Calculated properties

Formula, Space group, Case, Method, Remark, Compression modulus [GPa]
InAlO3, Pm-3m, on the lattice of YAlO3, PBE, -, 180
orthorhombic HfNb₂W₂Zr, No. 44, -, SevenNet-0 (machine-learned potential), -, 173
trigonal CuNi₅Sn₆, No. 164, -, PBEsol, -, 122
trigonal Al₄AsB₂PSb₄, No. 156, -, PET-OMAD-S+D3(BJ) (machine-learned potential), -, 73
tetragonal CHfN₂Zr₂, No. 139, -, PET-OMat-S (machine-learned potential), -, 236
gamma′-Ni₃Ti, -, -, PBEsol, -, 214
tetragonal As₂Ga₃Sb, No. 119, -, PBE, "doubtful: the k-mesh, or the interpolation on it, may be too coarse", 56
cubic strontium stannate, -, -, rigid-ion Morse (force field), -, 155
monoclinic AsB₂Bi₂In, No. 8, -, PET-OMAD-S (machine-learned potential), -, 68
rhombohedral NiRuSi₄, No. 166, -, SevenNet-0 (machine-learned potential), -, 140
tetragonal CoFe₆Pt, No. 123, -, PET-OMat-S (machine-learned potential), -, 166
tetragonal CoCuNi, No. 107, -, SevenNet-l3i5 (machine-learned potential), -, 194